interstitial H in amorphous InGaZnO4 of low density (5.24 g/cm³), mean over sites by r2SCAN (remark: a learned potential made the glass; not checked against measurements) => minimum one-hop energy barrier, proton to another O atom, q = +1 0.72 eV